Calculations on a Zn atom (bonded to 4 O at 1.94 to 2.02 Å) in amorphous InGaZnO4 (cooled at 270 K/ps) (defect-free, quenched sample 6) with r²SCAN (remark: such values missed their lab check; a learned potential made the glass; the sign means little, as η is near 1) yield a quadrupole coupling C_Q of ⁶⁷Zn of -18.3 MHz and a field-gradient asymmetry η of 0.92.